Computed values

Task: estimate the DFT-r2SCAN result for body-centered cubic V(110).
Answer: surface energy 2.64 J/m²
In the lab, V (bcc, Im-3m) shows a mean surface energy of 2.5 J/m².

Task: estimate the r²SCAN+U result for Mg13NbV6F40(010) in Pmmm.
Answer: surface energy 0.77 J/m²